Calculated properties

HSE06 hybrid DFT run on monoclinic HfO2(001) film on an amorphous SiO2 substrate, added Hf atom (bonded to 6 O at 1.92 to 2.23 Å; 1.1 Å into the amorphous SiO2 from the interface) at interstitial Hf (charge -2; 1.1 Å into the amorphous SiO2 from the interface) in a stack (remark: one small model of the interface; includes a wider rearrangement of the stack; atoms move off their sites) finished: ground-state Hf partial charge from intrinsic atomic orbitals = 1.56 e
HSE06 hybrid DFT run on a-HfO2 on a-Al2O3, Hf atom (bonded to 6 O at 1.99 to 2.71 Å; 2.2 Å from the defect's centre; 0.7 Å into the amorphous HfO2 from the interface) at an O vacancy (charge +2; 0.3 Å into the amorphous Al2O3 from the interface) in a stack (remark: one small model of the interface; includes a wider rearrangement of the stack; atoms move off their sites; the defect has rebonded away from its first site) finished: ground-state Hf partial charge from intrinsic atomic orbitals = 1.66 e
HSE06 on HSE06+D3(BJ) geometries run on amorphous HfO2 on monolayer WS2, Hf atom (bonded to 6 O at 1.93 to 2.26 Å; 6.6 Å into the amorphous HfO2 from the interface) in a stack (remark: one small model of the interface) finished: ground-state Hf partial charge from intrinsic atomic orbitals = 1.54 e